DFT results

amorphous In-Ga oxide (In:Ga = 1:5), Ga atom (bonded to 4 O at 1.83 to 1.89 Å), defect-free, quenched sample 8 | LAK on r2SCAN geometries (remark: such values missed their lab check; a learned potential made the glass) | ⁷¹Ga quadrupole coupling C_Q (eQV_zz/h) 29.2 MHz
amorphous Ga-Zn-O with Ga:Zn = 1:1, Ga atom (bonded to 4 O at 1.83 to 1.89 Å), defect-free, quenched sample 6 | r2SCAN with semicore states (remark: such values missed their lab check; a learned potential made the glass) | ⁷¹Ga quadrupole coupling C_Q (eQV_zz/h) 20.4 MHz
amorphous In-Ga-Zn oxide (In:Ga:Zn = 1:3:2), Ga atom (bonded to 4 O; 3.63 Å from the defect) at an O vacancy holding two H (charge 0; as two H on metals; the missing O was bonded to 1 Ga and 3 Zn; nearest metals Zn at 1.7 Å, Zn at 2.0 Å, Ga at 2.3 Å, Zn at 2.9 Å and Ga at 3.2 Å) | HSE06 on r2SCAN geometries (remark: such values missed their lab check; a learned potential made the glass; the sign means little, as η is near 1) | ⁷¹Ga quadrupole coupling C_Q (eQV_zz/h) -21.3 MHz
glassy Ga2O3, Ga atom (bonded to 5 O at 1.84 to 2.09 Å), defect-free, quenched sample 6 | LAK on r2SCAN geometries (remark: such values missed their lab check; a learned potential made the glass) | ⁷¹Ga quadrupole coupling C_Q (eQV_zz/h) 9.0 MHz
amorphous In-Ga-Zn oxide (In:Ga:Zn = 1:2:1), Ga atom (bonded to 4 O; 2.84 Å from the defect) at an O vacancy holding one H (charge +1; as H on metal; the missing O was bonded to 2 Ga and 1 Zn; nearest metals Ga at 1.6 Å, Zn at 2.6 Å, Ga at 2.7 Å, Ga at 2.9 Å and Ga at 3.1 Å) | LAK on r2SCAN geometries (remark: such values missed their lab check; a learned potential made the glass) | ⁷¹Ga quadrupole coupling C_Q (eQV_zz/h) -11.0 MHz
amorphous Ga-Zn-O with Ga:Zn = 2:1, Ga atom (bonded to 4 O at 1.84 to 1.86 Å) (the lower in coupling of 2 such), defect-free, quenched sample 3 | LAK on r2SCAN geometries (remark: such values missed their lab check; a learned potential made the glass) | ⁷¹Ga quadrupole coupling C_Q (eQV_zz/h) 5.5 MHz
amorphous Ga-Zn-O with Ga:Zn = 5:1, Ga atom (bonded to 4 O; 3.01 Å from the defect) at an O vacancy with one H 3.9 Å away (charge -1; as H on metal; the missing O was bonded to 2 Ga and 2 Zn; the metals nearest to the vacant site are Ga at 1.4 Å, Ga at 1.7 Å, Ga at 2.1 Å, Ga at 3.0 Å and Ga at 3.6 Å) | LAK on r2SCAN geometries (remark: such values missed their lab check; a learned potential made the glass; metals trap two of the electrons) | ⁷¹Ga quadrupole coupling C_Q (eQV_zz/h) -11.7 MHz
a-InGaZnO (In:Ga:Zn = 3:2:1), Ga atom (bonded to 4 O; 2.85 Å from the defect) at interstitial H (charge -1; as a hydroxyl; nearest metals In at 2.6 Å, Ga at 2.6 Å, In at 2.6 Å, In at 2.6 Å and Ga at 2.9 Å) | LAK on r2SCAN geometries (remark: such values missed their lab check; a learned potential made the glass; it may ionize in a larger cell; metals trap two of the electrons, and in HSE06 such forms are almost never as stable as charge +1; the sign means little, as η is near 1) | ⁷¹Ga quadrupole coupling C_Q (eQV_zz/h) 18.8 MHz
a-InGaZnO (In:Ga:Zn = 1:4:1), Ga atom (bonded to 5 O at 1.87 to 2.07 Å), defect-free, quenched sample 4 | r2SCAN with semicore states (remark: such values missed their lab check; a learned potential made the glass) | ⁷¹Ga quadrupole coupling C_Q (eQV_zz/h) -19.9 MHz
amorphous In-Ga-O with In:Ga = 1:2, Ga atom (neighbours O at 1.81, 1.95 and 1.96 Å; H at 1.51 Å; nearest metal Ga at 2.79 Å; 1.51 Å from the defect) at an O vacancy with one H 3.4 Å away (charge +1; as H on metal; the missing O was bonded to 1 In and 3 Ga; the metals nearest to the vacant site are Ga at 1.8 Å, Ga at 2.0 Å, Ga at 2.2 Å, In at 2.7 Å and Ga at 3.3 Å) | LAK on r2SCAN geometries (remark: such values missed their lab check; a learned potential made the glass) | ⁷¹Ga quadrupole coupling C_Q (eQV_zz/h) -45.9 MHz | η (EFG) 0.50
amorphous In-Ga-Zn oxide (In:Ga:Zn = 2:3:1), Ga atom (bonded to 5 O at 1.82 to 2.08 Å), defect-free, quenched sample 5 | r2SCAN with semicore states (remark: such values missed their lab check; a learned potential made the glass) | ⁷¹Ga quadrupole coupling C_Q (eQV_zz/h) 20.0 MHz
a-InGaZnO (In:Ga:Zn = 10:1:1), Ga atom (bonded to 4 O; 3.20 Å from the defect) at interstitial H (charge -1; as a hydroxyl; nearest metals In at 2.7 Å, In at 2.8 Å, In at 2.8 Å, In at 3.0 Å and In at 3.0 Å) | HSE06 on r2SCAN geometries (remark: such values missed their lab check; a learned potential made the glass; metals trap two of the electrons, and in HSE06 such forms are almost never as stable as charge +1; includes a lasting rearrangement of the glass; the sign means little, as η is near 1) | ⁷¹Ga quadrupole coupling C_Q (eQV_zz/h) -15.5 MHz
amorphous Ga-Zn-O with Ga:Zn = 1:2, Ga atom (bonded to 4 O; 2.99 Å from the defect) at an O vacancy (charge +2; the missing O was bonded to 3 Zn; nearest metals Zn at 1.8 Å, Zn at 1.9 Å, Ga at 3.0 Å, Ga at 3.1 Å and Ga at 3.2 Å) | HSE06 on r2SCAN geometries (remark: such values missed their lab check; a learned potential made the glass; includes a lasting rearrangement of the glass) | ⁷¹Ga quadrupole coupling C_Q (eQV_zz/h) 27.0 MHz
amorphous In-Ga-O with In:Ga = 2:1, Ga atom (bonded to 4 O; to 5 O without the defect; 2.29 Å from the defect) at an O vacancy holding one H (charge +1; as H on metal; the missing O was bonded to 3 In and 1 Ga; nearest metals In at 2.2 Å, In at 2.2 Å, In at 2.2 Å, Ga at 2.3 Å and Ga at 4.0 Å) | DFT-r2SCAN (remark: such values missed their lab check; a learned potential made the glass) | ⁷¹Ga quadrupole coupling C_Q (eQV_zz/h) 20.5 MHz | η (EFG) 0.21
amorphous In-Ga-O with In:Ga = 1:1, Ga atom (bonded to 4 O; 3.36 Å from the defect) at interstitial H (charge -1; as H on metal; nearest metals In at 1.7 Å, Ga at 2.7 Å, In at 2.8 Å, Ga at 2.8 Å and Ga at 3.4 Å) | HSE06 on r2SCAN geometries (remark: such values missed their lab check; a learned potential made the glass; usually not the lowest form at this charge) | ⁷¹Ga quadrupole coupling C_Q (eQV_zz/h) -18.6 MHz
amorphous Ga-Zn oxide (Ga:Zn = 1:5), Ga atom (bonded to 4 O at 1.79 to 1.93 Å), defect-free, quenched sample 7 | r2SCAN with semicore states (remark: such values missed their lab check; a learned potential made the glass) | ⁷¹Ga quadrupole coupling C_Q (eQV_zz/h) -24.7 MHz
a-InGaZnO (In:Ga:Zn = 1:1:2), Ga atom (neighbours O at 1.83, 1.84 and 1.84 Å; H at 1.63 Å; nearest metal Zn at 3.10 Å; 1.63 Å from the defect) at an O vacancy holding one H (charge +1; as H on metal; the missing O was bonded to 2 Ga and 1 Zn; nearest metals Ga at 1.8 Å, Zn at 2.2 Å, Ga at 2.9 Å, Zn at 3.1 Å and Zn at 3.2 Å) | HSE06 on r2SCAN geometries (remark: such values missed their lab check; a learned potential made the glass; includes a lasting rearrangement of the glass) | ⁷¹Ga quadrupole coupling C_Q (eQV_zz/h) 6.5 MHz | η (EFG) 0.21